Calculated properties

Task: estimate the HSEsol result for MgAg2SiS4 (I-42m).
Answer: theoretical minimum direct band gap 2.605 eV